Task: estimate the PBEsol result for Si: the Si(001) surface with 1 C, 1 O and 1 H added, structure 1b3edc.
Answer: energy relative to the starting structure -0.31 eV

Task: estimate the PBEsol result for HfO2: monoclinic HfO2 with 2 Ti and 2 H added, and 2 Hf removed, structure 677453.
Answer: energy relative to the starting structure -1.23 eV